We ran DFT-HSE06 on the (010) facet of manganese iron germanide MnFeGe [Pmmn] (7.5-Å-thick slab) and found that its D(E) averaged from about 0.2 eV below to about 0.2 eV above EF is 0.329 states/eV per atom, its spin polarisation near the Fermi level is -11.68 % and its largest atomic spin magnetic moment is 4.259 Bohr magnetons. When a neutral Au-on-Pt antisite defect (AuPt) (site 2 of 2) in Pt-Au-Zn compound Pt4AuZn10 [C2/m] (45-atom host supercell) is calculated with r2SCAN+SOC, the D(E) averaged from about 0.4 eV below to about 0.4 eV above EF is 0.315 states/eV per atom.